Task: estimate the DFT (PBEsol) result for Ge8STe7 [Pmmm].
Answer: E_f -0.1 eV per atom

Q: What does DFT-LDA give for cubic RbGeBr3 [Pm-3m]?
A: The E_f is -1.4 eV per atom.